First-principles data

harmonic transition-state theory on optB88-vdW//rev-vdW-DF2 predicts that HCHO(ads) → CH2(ads) + O(ads) on Al-terminated RuAl(100) (remark: the same calculation in rev-vdW-DF2 missed its lab check on barriers) has a log10(k1/s⁻¹), forward step, T = 200 °C of 5.3, a log10(k1/s⁻¹), forward step, T = 300 °C of 6.7, a log10(k1/s⁻¹), forward step, T = 400 °C of 7.7, a log10 of the site-normalized backward rate constant in s⁻¹ at unit coverages, 300 °C of 1.1 and a log10 γ at 300 °C, γ = reaction probability per gas-surface collision of 0.0.